Calculated properties

Formula	Space group	Case	Theory	Remark	Result	experiment
ScInGaN3	P3m1	-	MACE-MPA-0 (machine-learned potential)	-	volume per atom 11 A^3/atom	-
ZrCa6Se8	#225	-	PET-OMat-S (machine-learned potential)	-	bulk modulus B 41 GPa	-
Ti2NbTa3C6	#156	-	LDA	-	volume per atom 11 A^3/atom	-
ZnMgO2	#115	1.5 GPa	AM05	-	calculated bandgap 2.1 eV	Mg0.5Zn0.5O (alloy): band gap = 4.5 eV (film, metastable solid solution)
PtPbS3Se	#12	lattice fixed to that of SnPtS3Se	BLYP	doubtful: the gap is so narrow that the bands may be crossed or inverted	calculated bandgap 0.0 eV	-
Zn3BeTe4	#156	-	PBEsol	without LO-TO splitting	ω_max(Γ) 461 cm-1	-
CrB-type VB	#63	uniaxial [010] strain of -1.6%	HISS	-	calculated bandgap 0.0 eV	unstrained VB (Cmcm): band gap = 0 eV (metallic, no gap)
Zn2PtSr	#166	-	BEEF-vdW	-	DOS near EF (about ±0.2 eV) 0.472 states/eV per atom; ⟨vF⟩ 6.165 10⁵ m/s	-
anti-NiAs-type NbN	-	(11-20) biaxial strain, ε = -0.5%	r²SCAN	-	a-axis lattice constant 2.961 Å; cell parameter along the c axis 5.552 Å; density 8.389 g cm⁻³; average nearest-neighbour interatomic distance 2.201 Å; shortest N–neighbor distance in the first coordination shell 2.201 Å; longest N bond length in the first coordination shell 2.207 Å	unstrained NbN (δ (NbN II), hexagonal, P63/mmc): a = 2.968, c = 5.535 Å (X-ray powder diffraction); unstrained NbN (δ, cubic, Fm-3m): density = 8.3 g/cm³
PbSiGe6	#82	-	PBEsol	-	DOS near EF (about ±0.4 eV) 0.068 states/eV per atom; Voigt–Reuss–Hill shear modulus 39.93 GPa; isotropic Young's modulus in the Voigt–Reuss–Hill (VRH) scheme 98.48 GPa; highest Gamma-point phonon wavenumber of the calculated cell 353.4 cm-1; enthalpy of mixing ΔH_mix from the I-42d end members PbGe3 and SiGe3 23.50 meV per atom; isotropic Poisson ratio (VRH) 0.233	-
AlZnScO4	#160	uniaxial [0001] strain of -3.6%	r²SCAN	-	volume per atom 11 A^3/atom	-
In9Al3Ru4	#1	+2.4% equibiaxial strain in (001), other strain components zero	r²SCAN	-	min. optical phonon freq. at Γ (imag. as negative) 48.87 cm-1	-